First-principles data

## Hf2Mo2N3 in #160
PBEsol results
DOS within ~0.2 eV of E_F: 0.561 states/eV per atom

## Pt2PdNiSi4 in Pm, +2.4% shear strain between [100] and [010]
PBEsol results
DOS within ~0.2 eV of E_F: 0.260 states/eV per atom
E_strained − E_unstrained: 2.043 meV atom⁻¹
stress in shear: 1.968 GPa

## C4Ta3Zr3 in #156
optB88-vdW results
remark: doubtful
DOS within ~0.2 eV of E_F: 0.611 states/eV per atom

## C11b HfPd2, +1.6% equibiaxial strain in (001)
PBE results
DOS within ~0.2 eV of E_F: 0.602 states/eV per atom
Fermi velocity averaged over the Fermi surface: 4.215 10⁵ m/s
E_strained − E_unstrained: 6.023 meV atom⁻¹
average in-plane normal stress (+ tensile, − compressive): 3.800 GPa

## MoSn2Se6 in C2/m
r2SCAN+rVV10 results
DOS within ~0.2 eV of E_F: 0.282 states/eV per atom
spin polarization around the Fermi energy: 31.30 %
highest spin magnetic moment among all atomic sites: 1.384 μB

## MoS4Ti in #65, lattice parameters set to MoZrS4 values
SCAN results
DOS within ~0.2 eV of E_F: 0.817 states/eV per atom

## ordered Ge0.75Sn0.25 in #115
revPBE results
DOS within ~0.2 eV of E_F: 0.059 states/eV per atom

## rock-salt TeZn in #225
PBEsol results
DOS within ~0.2 eV of E_F: 0.513 states/eV per atom
Fermi velocity averaged over the Fermi surface: 6.316 10⁵ m/s